Computed values

| formula | system | theory | remark | mixing energy relative to isostructural InVCGe and GaVCGe sheets [meV per atom] |
|---|---|---|---|---|
| In2GaV3C3Ge3 | sheet | WC | doubtful: it includes the strain energy of another functional's geometry | -10.58 |